DFT results

When F/δ-Ni2Si(100), Ni-terminated, axes b < a < c (slab cell with a surface area of 1.05 nm²) is calculated with r2SCAN+rVV10//rev-vdW-DF2 (remark: not checked against measurements), the E_form per adsorbate (mean, 1.0 nm⁻², F2(g) reference) is -3.72 eV and the E_form per adsorbate (mean, 3.8 nm⁻², F2(g) reference) is -3.68 eV.
When a C atom (bonded to 2 H, O and C; one of 4 alike) of intact adsorbed Si(OEt)4 on bare NiAl(110) (coverage 1.08 per nm²) is calculated with RPBE ΔSCF on r2SCAN+rVV10 geometries (remark: not checked against measurements; partly dissociated, with a bond stretched by over 18%; the hole is probably overscreened in this small cell), the core-level C 1s binding-energy shift (relative to C bonded to 2 H, O and C in gaseous Si(OEt)4, after adding the adsorbate-free surface's work function) is -0.51 eV.
When the etch step (*O)3Si(OH) + HCOOH(g) → (*O)2Si(OCHO)(OH) + *OH (HCOOH breaking the Si-O back bond) on amorphous SiO2 surface with a coverage of 4.1 OH/nm² (initial d(Si-O) = 1.59, 1.62, 1.64, 1.65 Å at the reacting Si, 1.62 Å bond broken, cell area 1.45 nm²) is calculated with r2SCAN+rVV10 (remark: one patch of a glass that a learned potential made; one site of one small amorphous model; the surface is metastable, as it has a lower form), the interatomic distance between the newly bonded Si and O atoms in the product is 1.66 Å and the interatomic distance between the newly bonded O and H atoms in the product is 0.96 Å.
We ran ωB97M(2)//PBE0-D3(BJ) on the gas-phase reaction SnMe3(hmds) → SnMe3 + hmds (hmds: bis(trimethylsilyl)amido) (remark: not checked against measurements) and found that its ΔH_diss(298 K) of the bond is 358.4 kJ mol⁻¹.
We ran optB88-vdW//r2SCAN+rVV10 on the reaction Hf(NEtMe)4 → Hf(NEtMe)3* + NEtMe* (Hf(NEtMe)4 = tetrakis(ethylmethylamido)hafnium) on clean (110) surface of tungsten (in-plane cell area 1.13 nm²) (remark: r2SCAN+rVV10 missed its lab check on barriers; crowded by its periodic images) and found that its surface reaction barrier starting from the adsorbed state is 0.52 eV and its apparent activation energy relative to the separated reactants is -2.68 eV.
When the reaction O-H* + MoO2(acac)2 → O-MoO(OH)(acac)2* (MoO2(acac)2 = bis(acetylacetonato)dioxomolybdenum) on W native oxide, modeled as a-WO3 with 4.1 OH/nm² (in-plane cell area 1.46 nm²) is calculated with ωB97M-V//r2SCAN+rVV10 (remark: r2SCAN+rVV10 missed its lab check on barriers; a lower path may exist; one patch of a glass that a learned potential made), the surface reaction barrier starting from the adsorbed state is 0.79 eV and the apparent activation energy relative to the separated reactants is -0.61 eV.
When a defect pair of Ge substituting for Al and an Al vacancy defect in alpha-Al2O3 [R-3c, no. 167] (charge -1, spin 1/2, about C1 symmetry, nucleus: Ge with 6 O at 1.84 to 1.95 Å, part of the defect, 5.46 Å from the atom with the most spin) is calculated with PBEsol on HSE06 geometries, the germanium-73 quadrupole coupling constant (QCC) is -6.98 MHz and the Voronoi spin population of the atom is 0.000 electrons.
We ran CCSD(T)//ωB97X-D3(BJ) on gaseous Ta(NH2)2 (name: diamidotantalum) (remark: not checked against measurements) and found that its vertical IP is 6.65 eV, its electron affinity E(optimized neutral) − E(optimized anion) is 0.33 eV and its vertical detachment energy (VDE) of the anion is 0.43 eV.
We ran HSE06 on Sn-site Ga in free-standing 1T-SnS2 single layer and found that its charge state with the lowest formation energy at midgap EF is -1 e, its highest accessible stable charge state q is 1 e and its most negative stable charge state is -1 e.
We ran r2SCAN molecular dynamics on a primary knock-on nitrogen atom in Si3N4 (β-Si3N4 structure, PKA off the threefold axes with 3 Si neighbors, 182-atom supercell, 0 K, recoil direction [0.1 -0.05 -0.05 1], 38° from the direction to a bonded neighbor, impact parameter 1.1 Å with the Si atom 1.4 Å ahead) and found that its maximum PKA displacement at a recoil energy of 11.9 eV is 1.36 Å, its maximum PKA displacement at a recoil energy of 14.3 eV is 1.57 Å, its maximum PKA displacement at a recoil energy of 17.2 eV is 1.85 Å, its maximum PKA displacement at a recoil energy of 18.8 eV is 2.04 Å and its maximum PKA displacement at a recoil energy of 20.6 eV is 4.11 Å.
When the aqueous speciation reaction [MoOF3(H2O)2] + HF = [MoOF3(HF)(H2O)] + H2O is calculated with ωB97M-V/C-PCM//B3LYP-D4 with no outer waters (remark: not checked against measurements, and ωB97M-V/SMD's mean absolute error on binding constants is 8.1 log units), the log K at 25 °C is -6.0.
When Si2* ⟶ 2 Si* on RuAl(100) with Al termination is calculated with rev-vdW-DF2 (remark: this method missed its lab check), the transition-state energy relative to the adsorbed reactant is 0.83 eV.
We ran LDA on Nd-doped anatase TiO2 with 1 Nd on the Ti sublattice and 1 H at interstitial sites per 8 f.u. (lowest in energy of the arrangements tried, cell shape and volume relaxed, space group P1, parent anatase cell axes with a ≤ b) (remark: the same calculation in r2SCAN+rVV10 missed its lab check; the cell is polar, so this may be a frozen ferroelectric's response) and found that its soft phonon frequency for polarization along a is 131 cm-1, its frequency of the b-polarised soft phonon is 266 cm-1, its frequency of the soft mode polarized along c is 262 cm-1, its soft-mode dielectric strength normalised to the sum over all polar phonons (E ∥ a) is 0.20, its relative weight of the soft mode in the phonon part of the permittivity (E ∥ b) is 0.16 and its fraction of the c-axis ionic permittivity due to the soft mode is 0.13.
We ran r2SCAN+rVV10 on scandium-doped Hf0.5Zr0.5O2 in the polar Pca2_1 phase, Sc on 18.8% of cation sites with compensating V_O on 4.69% of O sites (fully relaxed Hf13Zr13Sc6O61 supercell, one special quasi-random structure) (remark: the polar phase is strongly distorted; a more distorted form of the stress-free polar phase is lower; linear only in small fields) and found that its direction-averaged clamped-strain static permittivity is 29.3, its static k value along the long a-axis at fixed strain is 22.3, its static relative permittivity εr along the b axis at constant strain is 25.7 and its εc at fixed strain (static, polar axis) is 39.9.
When the short-circuited IrO2(101)/wz-AlN(0001)/IrO2(101) heterostructure with each electrode terminated by its O plane (8 cation planes thick, rutile IrO2 strained to fit the film, single domain, polarized from bottom to top, with one N moved from the film's outermost layer into the electrode at the bottom interface, one per 50 Å², neutral cell, planes counted from the interface that the polarization points away from) is calculated with r2SCAN+rVV10 (remark: not checked against measurements; an electrode reconstructed; the vacancy moved or changed its form; the defect is spread over several sites), the shift of the local bands in cation layer 7 caused by the defect, measured from the Fermi energy is 0.03 eV and the shift of the local bands in cation layer 8 caused by the defect, measured from the Fermi energy is 0.01 eV.
We ran r2SCAN on an O vacancy with added F near the interface of SiO2 on the polar faces of GaN (GaN(0001)/a-SiO2, Ga face, interface 1, distance 0.7 Å into a-SiO2) (remark: one site in one model; one charge is only metastable; the same calculation in HSE06 missed its lab check) and found that its trap energy ET − EV for the 0/-1 transition, with respect to the GaN valence band is 2.87 eV.
When an O atom (bonded to 1 In, 1 Ga and 2 Zn; 2.66 Å from the defect) at interstitial H (charge -1; as H on metal; nearest metals Zn at 1.7 Å, In at 2.0 Å, Zn at 2.4 Å, Zn at 3.1 Å and Ga at 3.3 Å) in amorphous In-Ga-Zn oxide (In:Ga:Zn = 1:1:4) is calculated with HSE06 on r2SCAN geometries (remark: such values missed their lab check; a learned potential made the glass; usually not the lowest form at this charge), the ¹⁷O QCC (C_Q) is -4.01 MHz.
When HF + GeHF2(GeH3) → GeF3(GeH3) + H2 (in water) (solutes in molecular (undissociated) form, 1 M in pure water, implicit solvation only) is calculated with PBE0-D3(BJ)/SMD//B3LYP-D4 (remark: checked against only a few measurements; the continuum hydrates HF too weakly), the Gibbs free energy change for the reaction at 25 °C is -40.0 kJ mol⁻¹.
We ran r2SCAN on an O atom (bonded to 2 In and 2 Zn; to 2 In and 1 Zn without the defect; 2.55 Å from the defect) at an O vacancy holding two H (charge 0; as two H on metals; the missing O was bonded to 1 Ga and 3 Zn; nearest metals Zn at 1.7 Å, Zn at 1.9 Å, Zn at 2.5 Å, Ga at 3.1 Å and In at 3.4 Å) in non-crystalline InGaZnO4 (remark: not checked against measurements; a learned potential made the glass; with the core hole its sign may differ) and found that its initial-state ΔBE(O 1s) vs. the O mean in the defect-free film is 0.24 eV and its initial-state contribution to the O 1s binding energy shift, referenced to the same atom with no defect present is -0.13 eV.
When an O atom (in O2; bonded to O, and to As of the surface) of reacted O3 (split into O2 (on As and Ga) and O (on Ga)) on bare GaAs(110) (coverage 0.74 per nm²) is calculated with PBEsol ΔSCF on r2SCAN+rVV10 geometries (remark: not checked against measurements; other products may be lower; less sure, as electrons probably drifted into a level that the hole pulls down), the O 1s core-electron binding energy shift (ΔCEBE) relative to O bound to O in an isolated O3 molecule is -5.33 eV.
When AlN (wurtzite, overall cation-site occupancy: Mg 25%, Zr 25%, dopants in full columns along c) (unstrained Al24Mg12Zr12N48 supercell) is calculated with r2SCAN+rVV10 (remark: this method missed its lab check), the kt2 (electromechanical coupling) is 20.3 %.
When an adlayer of CO on N-terminated ε-TaN(10-11) (1.12 nm² cell) is calculated with r2SCAN+rVV10//rev-vdW-DF2 (remark: not checked against measurements), the coverage-averaged adsorption energy at 0.9/nm², per adsorbate, negative when stable is -2.15 eV, the coverage-averaged adsorption energy at 3.6/nm², per adsorbate, negative when stable is -1.89 eV, the coverage-averaged adsorption energy at 5.4/nm², per adsorbate, negative when stable is -1.69 eV, the coverage-averaged adsorption energy at 7.1/nm², per adsorbate, negative when stable is -1.56 eV, the coverage-averaged adsorption energy at 8.9/nm², per adsorbate, negative when stable is -1.40 eV and the coverage-averaged adsorption energy at 10.7/nm², per adsorbate, negative when stable is -1.26 eV.
We ran transition-state theory on HSE06-D3(BJ)//r2SCAN+rVV10 on methoxo(methyl)bis(methylcyclopentadienyl)hafnium adsorbed on AlN(0001), with NH2 on three in four of the top Al atoms and NH3 on the rest (1.00 nm² cell, gas at 10 Pa) (remark: not checked against measurements; the polar slab has an unscreened field) and found that its log10 of the equilibrium fractional coverage by the intact molecule at 250 °C, ignoring reactions is -6.3.
We ran HSE06 ΔSCF on r2SCAN geometries on an In atom (with a share of the trapped electrons; neighbours O at 2.23, 2.24 and 2.33 Å; nearest metal Zn at 3.00 Å; 2.3 Å from the defect) at an O vacancy holding one H (charge -1; as H on metal; the missing O was bonded to 3 In and 1 Ga; nearest metals Ga at 2.3 Å, In at 2.3 Å, In at 2.4 Å, In at 2.5 Å and Zn at 3.1 Å) in amorphous InGaZnO_x (In/Ga/Zn molar ratio 1/2/1) (remark: not checked against measurements; a learned potential made the glass; it may ionize in a larger cell; metals trap two of the electrons, and in HSE06 such forms are almost never as stable as charge +1; includes a lasting rearrangement of the glass; without the cell's charged background, about 0.2 eV higher per unit of positive charge) and found that its In 3d core-level binding energy shift relative to the In average in the defect-free film is -0.70 eV.
We ran HSE06 on r2SCAN geometries on an excess Ru atom dissolved in methylated organosilicate (SiCOH), one –CH3 per Si (net charge +2, Fermi energy at midgap, cell average over ground-state sites) (remark: not checked against measurements; the glass is a bond-switching model) and found that its E_sol vs. isolated Ru atom is 0.95 eV.
When an ordered monolayer of the thiol C4H10S (R-SH → RS* + ½ H2, R = butyl) on pristine (100) facet of Cu (Γ = 4.51 molecules nm⁻², 2/cell) is calculated with BEEF-vdW on rev-vdW-DF2 geometries (remark: this kind of calculation missed its lab check; without the metal adatoms that real thiolates bind; such changes were mostly too negative), the WF shift vs. uncoated substrate is -1.23 eV.
When substitutional Ta at the Cu site 1.0 Å below the Al-terminated θ-CuAl2(001) surface is calculated with RPBE on rescaled rev-vdW-DF2 geometries (remark: the same calculation in rev-vdW-DF2 missed its lab check on pure metals), the substitutional energy of Ta at the Cu site (μ_Ta and μ_Cu from the pure solids) is 1.12 eV.
We ran LAK on r2SCAN geometries on a Ga atom (bonded to 4 O; 3.70 Å from the defect) at an O vacancy holding one H (charge +1; as H on metal; the missing O was bonded to 2 In and 2 Zn; nearest metals Zn at 2.0 Å, In at 2.2 Å, Zn at 2.2 Å, In at 2.3 Å and Ga at 3.7 Å) in amorphous InGaZnO_x (In/Ga/Zn molar ratio 5/1/6) (remark: such values missed their lab check; a learned potential made the glass) and found that its ⁷¹Ga QCC (C_Q) is 34.6 MHz.
When W on Hf's site next to interstitial O in HfZrO4 [Pc] (an ordered alloy, in its lowest form at each charge) is calculated with r2SCAN (remark: the supercell may bias an open shell's anisotropy; not checked against measurements), the lowest principal value of the elastic dipole tensor for q = -1, EF = E_VBM (positive = expansive) is 3.8 eV, the intermediate principal value of the elastic dipole tensor (positive = expansive) for charge state -1, Fermi level at the VBM is 5.0 eV and the largest eigenvalue of the defect force-dipole tensor at charge -1, with the Fermi level at the valence band edge (positive when the defect expands the lattice) is 11.4 eV.
We ran r2SCAN-D4//ωB97X-D3(BJ) on the electron-induced dipolar dissociation of gaseous RuO(OH) into O⁻ and Ru(OH)⁺ (remark: not checked against measurements; a ground state's spin is unsure) and found that its Eth (thermochemical, 0 K) is 11.57 eV.
We ran CCSD(T)//PBE0-D3(BJ) on the gas-phase reaction Y(tBu)3 → YH(tBu)2 + Me2C=CH2 (remark: not checked against measurements; the saddle lies below the separated products) and found that its enthalpy of activation at 298 K (one step) is 53.3 kJ mol⁻¹.
When zinc blende AlN with Sc on 4.17% of the cation sites (stress-free, one quasi-random Al46Sc2N48 cell) is calculated with PBEsol, the a is 4.396 Å.